Simulation summary

Formula  System  Theory  Remark  Adsorption energy (negative if bound) [eV]  Change in adsorption energy from the clean surface (positive if weaker) [eV]
CH₃CH(CH₃)OH on Ru(0001) with 5.9 preadsorbed Cl atoms per nm²  lateral cell area: 1.02 nm²  rev-vdW-DF2  this method missed its lab check on clean surfaces  -0.97  -0.06